First-principles data

Within PW91, ScInN2 (P4/mmm) is found to have a highest zone-centre vibration of the computed cell of 495.5 cm⁻¹ and an energy of mixing from ScN and InN in the Fm-3m structure of 73.82 meV/atom.
Bismuth substituting for sulfur (next to 1 Nb and 2 W) in a sheet of NbW2S6 (1 out of 30) was studied in GFN1-xTB (tight binding), where its density of states within about 0.4 eV of the Fermi level equals 0.529 states/eV per atom.